Simulation summary

formula & symmetry & theory & remark & excess enthalpy over a mechanical mixture of P-1 CuV2O6 and P-1 CuNb2O6 [meV/atom] \\
\hline
CuNbVO6 & P1 & PBEsol & doubtful: the cell and its end members may not have kept one structure & 33.18 \\